First-principles data

Sr2P (space group R-3m) by r2SCAN -> atomic volume 42.9 Å3/atom